Calculated properties

compound  space group  system  theory  electronic DOS in a window of about ±0.2 eV centered on the Fermi energy [states/eV per atom]
TiCrC2  R3m  on the lattice of TiMoC2  DFT-r2SCAN  0.086